crystal & space group & method & remark & formation energy from the elements [eV/atom] \\
\hline
cubic Li6PO5I & F-43m & GGA-PBEsol & - & -2.18 \\
tetragonal Sc5Sb4S & I4/m & HSE & - & -1.29 \\
orthorhombic CsMgZn3As3 & Pmm2 & PBEsol+D3 & - & -0.38 \\
monoclinic RuAsP & P2/m & SCAN+rVV10 & - & -0.56 \\
cubic Li2ZnSn & F-43m & SevenNet-0 (machine-learned potential) & - & -0.33 \\
tetragonal BaPtIrGe2 & I-4m2 & MS0 & - & -0.70 \\
trigonal CoCu2 & P-3m1 & RPA@PBEsol & doubtful: it includes the strain energy of another functional's geometry & 0.08 \\
trigonal Hg5CdS3Se3 & P3m1 & N12 & - & -0.19 \\
orthorhombic ordered PbHgSe0.5Te1.5 & Pmm2 & revTPSS & doubtful: it includes the strain energy of another functional's geometry & -0.19 \\
triclinic ordered Rb0.5K0.5C & P-1 & HSE & - & 0.29 \\
monoclinic ordered In0.75Ga0.25As0.25Sb0.75 & Pm & PET-MAD-S 1.6 (machine-learned potential) & - & -0.26 \\
V6MnCo & Amm2 & r²SCAN+rVV10 & - & -0.09 \\